Calculated properties

- Fe₂PtO₅ (space group C2/c): r²SCAN+U modulus of rigidity 79 GPa, elastic modulus (E) 210 GPa
- CuNb₂O₆ (space group P2₁/c): r²SCAN+U modulus of rigidity 61 GPa, elastic modulus (E) 163 GPa
- Sn₂Ge (space group I4₁/amd): DFT-r2SCAN modulus of rigidity 31 GPa, elastic modulus (E) 77 GPa
- LiCr(TeO₃)₂ (space group I-42d): r²SCAN+U modulus of rigidity 27 GPa, elastic modulus (E) 67 GPa
- Sb₄Se₅S (space group R-3m): r²SCAN+rVV10 modulus of rigidity 23 GPa, elastic modulus (E) 56 GPa
- Pd₃AuSb₆Te₂ (space group R-3): DFT-r2SCAN modulus of rigidity 36 GPa, elastic modulus (E) 95 GPa
- TiNb₄MoAlSn (space group Pmm2): DFT-r2SCAN modulus of rigidity 49 GPa, elastic modulus (E) 133 GPa
- Tl2GeTe4 (space group Pnma): r²SCAN+rVV10 modulus of rigidity 12 GPa, elastic modulus (E) 31 GPa
- BaRuGe₃ (space group I4mm): DFT-r2SCAN modulus of rigidity 30 GPa, elastic modulus (E) 79 GPa
- Sc₂O (space group P4₂/mnm): DFT-r2SCAN modulus of rigidity 73 GPa, elastic modulus (E) 183 GPa
- Ca₂CdTe₃ (space group P-3m1): DFT-r2SCAN modulus of rigidity 21 GPa, elastic modulus (E) 55 GPa
- CaNiH3 (space group Pm-3m): DFT-r2SCAN modulus of rigidity 60 GPa, elastic modulus (E) 151 GPa